{"compound": "K2HgCl4", "space_group": "C2/m", "system": "(010) surface, 4.2 Å film", "method": "DFT-PBEsol", "CBM depth below vacuum [eV]": 3.51}
{"compound": "TiVO4", "system": "(010) film, about 8 Å thick ({100} on the underlying tetragonal axes), with S for the outermost O", "method": "DFT-r2SCAN", "CBM depth below vacuum [eV]": 4.88}
{"compound": "Cd3STe2(11-20) surface", "space_group": "P3m1, No. 156", "system": "6.6 Å slab", "method": "DFT-HSE06", "CBM depth below vacuum [eV]": 3.63}
{"compound": "RaMg2S3", "space_group": "Immm", "system": "(010) surface, 13.0 Å film", "method": "DFT-r2SCAN", "CBM depth below vacuum [eV]": 2.38}
{"compound": "AsCdSbSn(010) surface", "space_group": "Cc, No. 9", "system": "4.5 Å slab", "method": "DFT-HSE06", "CBM depth below vacuum [eV]": 4.01}
{"compound": "Mg3SSe2(010) surface", "space_group": "Cc, No. 9", "system": "18.6 Å slab", "method": "DFT-r2SCAN", "CBM depth below vacuum [eV]": 2.95}
{"compound": "AuRbSe(100) surface", "space_group": "Cmcm, No. 63", "system": "6.8 Å slab", "method": "DFT-HSE06", "CBM depth below vacuum [eV]": 2.39}
{"compound": "BaS4Ti(001) surface", "space_group": "C2/c, No. 15", "system": "8.3 Å slab", "method": "DFT-PBEsol", "CBM depth below vacuum [eV]": 3.89}